## WSBr (F-43m)
PW91 results
electron band mass: 0.72 m₀

## ordered Sn0.5Ge0.5S2 (P2/m)
LDA (VWN) results
remark: doubtful
electron band mass: 0.48 m₀

## BN (Fmm2)
r2SCAN results
electron band mass: 0.46 m₀

## K6MnCl8 (Fm-3m)
r2SCAN results
remark: doubtful
electron band mass: 7.32 m₀

## GaVC2 (R3m)
PBEsol results
electron band mass: 0.63 m₀

## Cd6SeS5 (P31m)
PBEsol+D3 results
electron band mass: 0.12 m₀

## Ga2Al4As3Sb3 (Pm)
PBEsol results
electron band mass: 0.06 m₀

## Si3Ge3N8 (C2)
GLLB-SC results
electron band mass: 0.33 m₀

## PtZnO2 (P4/nmm), sheet, 1 layer
LDA results
electron band mass: 0.17 m₀

## CsKSiF6 (F-43m)
LAK results
electron band mass: 0.54 m₀

## WMo2S3Se3 (Cm), nanosheet, 2 layers
PBE+D3(BJ) results
remark: doubtful
electron band mass: 0.72 m₀

## Mo2SSe2Te (P21/m)
PBE results
electron band mass: 0.67 m₀

## skippenite (Bi2Se2Te) (R-3m), sheet, 1 layer
PBE+D3(BJ) results
electron band mass: 0.10 m₀

## GeSb2Se4 (R3m)
rev-vdW-DF2 results
remark: doubtful: the gap is so narrow that the bands may be inverted
electron band mass: 0.15 m₀

## spinel Y2CdSe4
r2SCAN results
electron band mass: 0.20 m₀

## Pt2Pd2Se4TeS3, nanosheet
PBE results
electron band mass: 1.33 m₀

## ordered GaP0.8As0.2 (Cm)
PBE+D3 results
remark: doubtful
electron band mass: 0.32 m₀

## ZrSSe (P3m1), sheet, 3 layers
r2SCAN results
electron band mass: 0.49 m₀

## SnGe4CSi14 (P1)
r2SCAN results
electron band mass: 0.28 m₀

## HfS3 (P21/m)
GLLB-SC results
electron band mass: 0.66 m₀

## ordered Bi2S2.5Te0.5 (C2/m)
LDA results
electron band mass: 0.17 m₀

## InAlO3 (Cm)
PBE results
electron band mass: 0.26 m₀

## SnO (Pmn21), nanosheet, 2 layers
SCAN results
electron band mass: 0.44 m₀

## Y2O2Se (I4/mmm)
PBEsol results
remark: doubtful
electron band mass: 4.16 m₀